{"compound": "orthorhombic Y2MnS4(1 3 0) slab", "space_group": "Cmc21, no. 36", "system": "S termination above Y and S, from the bulk band edges", "method": "DFT-HSE06", "ionisation energy [eV]": 5.44}
{"compound": "tetragonal Mg6CdZnO8", "space_group": "P4/mmm, no. 123", "system": "substitutional Li on the Zn site, in the growth environment that most promotes this defect", "method": "r2SCAN with HSE06 band edges", "formation energy for EF in the middle of the band gap [eV]": -0.96}